Simulation summary

Calculations on Sr2PbMnCl8 in P2/m with r2SCAN+U+rVV10 yield a sizes of spin moments (with spin-orbit coupling, Mn) of 4.53 μB.
With DFT-r2SCAN, we obtain for ScZrAu in Cmcm a sizes of spin moments (with spin-orbit coupling, Zr) of 0.21 μB.
With r2SCAN+U, we obtain for Cr2PaSbO8 in I-4m2 a sizes of spin moments (with spin-orbit coupling, Cr) of 1.51 μB and a net spin moment (with spin-orbit coupling) of 3.99 μB per formula unit.
With DFT-r2SCAN, we obtain for Yb2FeC4 in Ibam a sizes of spin moments (with spin-orbit coupling, Yb) of 0.13 μB and a sizes of spin moments (with spin-orbit coupling, Fe) of 2.18 μB.